DFT results

r2SCAN+rVV10 gives NaInO2 (sodium indate) (space group R-3m) a strongest Raman line above 50 cm⁻¹ of 498 cm⁻¹, a scattering efficiency of the strongest Raman line above 50 cm⁻¹ of 140.1 10⁻⁹ per cm and steradian, a scattering efficiency of all the Raman lines above 50 cm⁻¹, longitudinal ones aside of 182.3 10⁻⁹ per cm and steradian, a share of the strongest Raman line in the spectrum's area of 77 % and a highest vibration at Γ, without the longitudinal shift of 498 cm⁻¹.